Computed values

Crystal & Space group & System & Functional & Remark & Result \\
\hline
ZrO₂ with an amorphous structure & - & one Ne atom, TS geometry at one supercell's bottleneck, ringed by 4 Zr and 4 O atoms and centred 1.53 Å from the nearest atom of the empty host, with a closest Ne–O contact of 2.11 Å & r²SCAN+rVV10 & a learned potential made the glass & Ne Bader charge -0.06 e; max. atomic displ. (host atoms) 0.60 Å; strain energy of the glass network 1.38 eV \\
a-In–Ga–Zn–O with cation ratio In:Ga:Zn = 2:1:1 & - & In atom (bonded to 6 O; 2.61 Å from the defect) at interstitial H (charge +1; as a hydroxyl; nearest metals In at 2.6 Å, Ga at 2.6 Å, In at 2.6 Å, Ga at 2.6 Å and In at 2.9 Å) & r²SCAN & not checked against measurements; a learned potential made the glass; includes a lasting rearrangement of the glass; without the cell's charged background, about 0.2 eV higher per unit of positive charge; with the core hole its sign may differ & In 1s binding energy shift in the initial-state approximation, relative to the In mean in the pristine film -0.07 eV; defect-induced initial-state shift in the In 1s binding energy of the same atom 0.04 eV \\
H atom adsorbed on Ir(111) at a Si precoverage of 16.5 nm⁻² & - & surface cell area 1.03 nm² & RPBE//rev-vdW-DF2 & the same calculation in rev-vdW-DF2 missed its lab check on clean surfaces; the layer has a lower arrangement that the search missed; the layer is metastable & formation energy with H₂(g) as the reference state -0.54 eV; change in E_ads with respect to the pristine surface (positive = less strongly bound) -0.17 eV \\
isolated slab with 8 metal-atom layers built from bulk P21/c HfO₂ in the (001) orientation & - & equilibrium in-plane lattice, per-area values based on the as-cut area, adsorbate-free & r²SCAN+rVV10 & not checked against measurements & effective co-ordination number of cation layer 1, counting inwards from each face and averaging the two 4.9; effective co-ordination number of cation layer 2, counting inwards from each face and averaging the two 6.3; effective co-ordination number of cation layer 3, counting inwards from each face and averaging the two 6.5; effective co-ordination number of cation layer 4, counting inwards from each face and averaging the two 6.6 \\
a-In–Ga–Zn–O with cation ratio In:Ga:Zn = 4:1:1 & - & Zn atom (with a share of the trapped electrons; neighbours O at 1.93, 1.94 and 2.15 Å; nearest metal In at 2.64 Å; 1.76 Å from the defect) at an O vacancy holding one H (charge -1; as H on metal; the missing O was bonded to 2 In, 1 Ga and 1 Zn; nearest metals Zn at 1.8 Å, In at 1.8 Å, Zn at 2.5 Å, In at 2.7 Å and In at 3.5 Å) & r²SCAN & a learned potential made the glass; it may ionize in a larger cell; metals trap two of the electrons, and in HSE06 such forms are almost never as stable as charge +1 & additional s electron count in the atom's sphere compared with its defect-free value 0.05 \\
S substituting for Al at the coincidence interface of NiAl(110) with bcc Ta(110) & - & one solute atom per 0.70 nm², matched at 2:3 surface cells, rotated by 0°, Ta strained by 0.1% and 0.1% & RPBE & not checked against measurements; an idealized interface, with no sites tried inside the Ta; the solute relaxes over 1 Å off that site & minimum segregation energy over all sites, relative to a substitutional site in bulk NiAl (negative if bound) -1.55 eV \\
amorphous In2O3 & - & O atom (bonded to 4 In; 3.88 Å from the defect) at an O vacancy (charge +2; the missing O was bonded to 3 In; nearest metals In at 2.4 Å, In at 2.6 Å, In at 2.8 Å, In at 3.8 Å and In at 3.9 Å) & HSE06 on r²SCAN geometries & such values missed their lab check; a learned potential made the glass & C_Q(¹⁷O) 2.40 MHz \\
diamond-cubic Ge & Fd-3m & Co on Ge's site, net spin 1 μB at charge 0 and 2 μB at charge -1 & HSE & may be a broken-symmetry spin state; depends on the cell's size; from an extrapolated curve; such barriers missed their lab check, and real ones can be far lower & classical activation energy for electron capture at charge 0, from the CC diagram 2.32 eV; classical barrier to hole trapping by the defect in charge state -1, from configuration-coordinate curves 0.20 eV \\
gaseous MoOS⁻ & - & quartet, anion of: oxosulfidomolybdenum & ωB97X-D3(BJ) & - & Hirshfeld charge q(Mo) 0.15 e; Hirshfeld charge q(O) -0.50 e; Hirshfeld charge q(S) -0.65 e; net Hirshfeld spin population at the Mo site 2.93; net Hirshfeld spin population at the O site 0.03; net Hirshfeld spin population at the S site 0.04 \\
Si0.5Ge0.5(100)-(2×1), with one F on each dimer atom & - & etch step (*Si)2GeF2 → the surface without it + GeF2(g) (GeF2 leaving; once the site has reacted with 1 F2), at a site where one Ge atom starts bonded to F at 1.72, F at 1.77, Si at 2.39, Si at 2.40 Å, 1.22 nm² cell & HSE06-D3(BJ)//r²SCAN+rVV10 & r2SCAN+rVV10 missed its lab check on desorption; one random arrangement of the alloy & overall reaction energy to the desorbed products 2.53 eV; E_des(product) 0.88 eV \\
HF₂⁻-induced Si–Si cleavage of SiH(SiH₃)₂-SiH₃ in water (cluster model for Si) & - & plus 3 explicit H2O, etchant conc. 1 M, proceeding associatively & ωB97M-V/SMD//B3LYP-D4 & this method missed its lab check; the change with temperature is unreliable & Gibbs free energy barrier at 80 °C (largest rise from the reactants or any preceding minimum) 116.7 kJ mol⁻¹; log10 of the reaction rate per bond in 1/s from the Eyring equation at 80 °C with 1 M etchant -4.4 \\
Pt₂Si & I4/mmm, #139 & vacancy-mediated Si self-diffusion jump, jump distance 3.95 Å, fractional displacement (-1, 0, 0) & r²SCAN + a wind-force scattering model & this method missed its lab check; its sign is often wrong in transition metals; the jump passes through an intermediate minimum & wind effective valence times resistivity, K, with the current parallel to the atomic jump (negative sign for a wind force along the electron flow) -84 μΩ-cm \\
InAs (F-43m) at 6.25% Te occupancy of the As site (1.1×10²¹ Te atoms per cm³) & - & without spin-orbit coupling, r2SCAN+rVV10 cell size and shape kept as before doping, periodically spaced neutral dopants & HSE06 on r²SCAN geometries & not checked against measurements & impurity potential seen by electrons 1.19 eV from EC at a crystal momentum transfer of 1.03 Å⁻¹ (rms matrix element × V_cell) 16 eV Å³ \\
V + Rb system (two neutral atoms in free space) & - & lowest of the calculated electronic states & scalar-relativistic r²SCAN & - & ε_HOMO(R = 1.2 Å) -4.20 eV; ε_HOMO(R = 1.3 Å) -3.78 eV; ε_HOMO(R = 1.4 Å) -3.34 eV; ε_HOMO(R = 1.5 Å) -3.07 eV; ε_HOMO(R = 1.6 Å) -2.94 eV; ε_HOMO(R = 1.8 Å) -2.90 eV \\
(112̄0)-oriented 180° domain wall in GaN with the wurtzite structure & - & armchair polarity inversion boundary & r²SCAN & not checked against measurements & domain wall formation energy (DWE) 374.6 mJ/m²; areal energy barrier for rigid domain-wall motion by one step 315.4 mJ/m²; ΔP across the domain wall 267.2 μC/cm² \\
Si & Fd3̄m, #227 & (111)[112̄] shear loading, all other σij = 0 & r²SCAN & - & shear-induced dilatation at 1.4% shear strain 0.0 %; shear-induced dilatation at 3.5% shear strain 0.0 %; shear-induced dilatation at 7% shear strain -0.1 %; shear-induced dilatation at 10.5% shear strain -0.3 %; shear-induced dilatation at 14% shear strain -0.6 %; shear-induced dilatation at 17.5% shear strain -1.0 % \\
intermediate of the gas-phase silylation Ir(acac)(CO)2 + SiH4 → Ir(SiH3)(CO)2 + Hacac & - & singlet, whose only reacting bonds are the old Ir-O and the new Ir-Si; Hacac: acetylacetone (enol), acac: acetylacetonate & ωB97M-V//ωB97X-D3(BJ) & not checked against measurements & enthalpy relative to the separated reactants at 298 K -36.0 kJ mol⁻¹ \\
SiH(OH)₂–OSiH₃ + HF reaction in water (Si–O cleavage, cluster model of hydrogen silsesquioxane) & - & plus 3 explicit H2O, etchant conc. 1 M, proceeding associatively & PBE0-D3(BJ)/SMD//B3LYP-D4 & this method missed its lab check & Gibbs free energy barrier at 25 °C (largest rise from the reactants or any preceding minimum) 55.6 kJ mol⁻¹; log10 of the reaction rate per bond in 1/s from the Eyring equation at 25 °C with 1 M etchant 3.1 \\
gaseous ReO & - & name: rhenium monoxide & ωB97M-V//ωB97X-D3(BJ) & a ground state's spin is unsure; lacks the spin-orbit correction & ΔE_relax (cation, neutral geometry → cation geometry) -0.01 eV; E(anion, optimized) − E(anion, neutral geometry) -0.09 eV \\
Ru(0001)-p(2×2)-O (θ = 1/4, hcp sites) & - & surface Ru atom (bonded to 9 Ru, and to O of the adsorbate; 1.2 Å below the adsorbate-free surface's top heavy atom) beside intact adsorbed HCOOH, θ = 0.99 nm⁻² & r²SCAN+rVV10 & - & smallest bonded Ru–Ru distance 2.58 Å; largest bond length d(Ru–Ru) 2.72 Å; Ru–O(ads) bond length 2.15 Å \\
polar orthorhombic (space group No. 29) Hf₀.₅Zr₀.₅O₂ with Al on 6.25% of cation sites, compensating V_O on 1.56% and uncompensated V_O on 3.12% of O sites & - & σ = 0, single SQS configuration, Hf₁₅Zr₁₅Al₂O₆₁ & HSE & not checked against measurements & theoretical band gap (counting any defect levels) 2.19 eV \\
clean NiAl(110) & - & surface Al atom (bonded to 6 Ni and 4 Al, and to C of the adsorbate; level with the adsorbate-free surface's top heavy atom) beside reacted CF (split into C (on Al and Ni) and F (on Al)), θ = 1.08 nm⁻² & PBEsol ΔSCF on r²SCAN+rVV10 geometries & its lab check passed, but had no case like this; other products may be lower & Al 2p3/2 BE shift from the substrate signal 0.18 eV \\
a-In–Ga–Zn–O with cation ratio In:Ga:Zn = 2:3:1 & - & Ga atom (neighbours O at 1.84, 1.86, 1.87, 1.88 and 2.14 Å; nearest metal Zn at 3.05 Å; 2.36 Å from the defect) at interstitial H (charge +1; as a hydroxyl; nearest metals Ga at 2.4 Å, In at 2.4 Å, Zn at 2.5 Å, Ga at 2.6 Å and Ga at 2.9 Å) & HSE06 on r²SCAN geometries & such values missed their lab check; a learned potential made the glass & ⁷¹Ga C_Q -8.5 MHz; quadrupolar asymmetry 0.60 \\
the reaction CH3CH* + O* → CH2CH* + OH* on Rh(211) & - & - & r²SCAN+rVV10//rev-vdW-DF2 & the same calculation in rev-vdW-DF2 missed its lab check; the slab's lower magnetic state isn't used & activation energy relative to the separately adsorbed reactants 0.93 eV \\